InGaZnO4 in the amorphous phase, O atom (bonded to 1 In, 1 Ga and 2 Zn at 1.88 to 2.23 Å), melt-quench model no. 3, without defects | LAK on r²SCAN geometries (remark: such values missed their lab check; a learned potential made the glass) | quadrupole coupling C_Q of ¹⁷O: -2.87 MHz